Computed values

According to r2SCAN+rVV10, Sn₂BF₇ in Pnma has a field gradient Vzz (B) of -0.073 ×10²¹ V/m², a field gradient's asymmetry (B) of 0.38, a quadrupole coupling size (B) of 0.071 MHz and a highest NQR line (B) of 0.037 MHz.

At the r2SCAN meta-GGA level, Ga₃Au₂PtMg₃ in P6̄2m shows a field gradient Vzz (Mg) of 0.42 ×10²¹ V/m², a field gradient's asymmetry (Mg) of 0.65, a quadrupole coupling size (Mg) of 2.04 MHz, a highest NQR line (Mg) of 0.572 MHz, a field gradient Vzz (Ga) of -3.45 ×10²¹ V/m² and a field gradient's asymmetry (Ga) of 0.63.

According to r2SCAN+U, PuRb₄O₅ in I4/m has a field gradient Vzz (Rb) of 8.17 ×10²¹ V/m², a field gradient's asymmetry (Rb) of 0.89, a quadrupole coupling size (Rb) of 26.4 MHz and a highest NQR line (Rb) of 14.8 MHz.

According to r2SCAN meta-GGA, Rb₃CmV₂O₈ in P3̄m1 has a field gradient Vzz (V) of -2.06 ×10²¹ V/m², a field gradient's asymmetry (V) of 0.00, a quadrupole coupling size (V) of 2.60 MHz and a highest NQR line (V) of 0.556 MHz.

According to r2SCAN meta-GGA, YPdAl3 in P21/m has a field gradient Vzz (Y) of 5.62 ×10²¹ V/m², a field gradient's asymmetry (Y) of 0.35, a field gradient Vzz (Pd) of 4.24 ×10²¹ V/m², a field gradient's asymmetry (Pd) of 0.24, a quadrupole coupling size (Pd) of 67.6 MHz and a highest NQR line (Pd) of 20.1 MHz.

According to r2SCAN+U, Ca2Fe2O5 in Fmmm has a field gradient Vzz (Ca) of 1.41 ×10²¹ V/m², a field gradient's asymmetry (Ca) of 0.61, a quadrupole coupling size (Ca) of 1.39 MHz and a highest NQR line (Ca) of 0.286 MHz.

At the r2SCAN meta-GGA level, Yb2LuBiO6 in P21/c shows a field gradient Vzz (Lu) of -19.1 ×10²¹ V/m², a field gradient's asymmetry (Lu) of 0.56, a quadrupole coupling size (Lu) of 1608 MHz, a highest NQR line (Lu) of 333 MHz, a field gradient Vzz (Bi) of 24.3 ×10²¹ V/m² and a field gradient's asymmetry (Bi) of 0.52.

According to r2SCAN meta-GGA, Al₁₆Fe₃Y₄ in P4/mmm has a field gradient Vzz (Y) of 1.84 ×10²¹ V/m² and a field gradient's asymmetry (Y) of 0.52.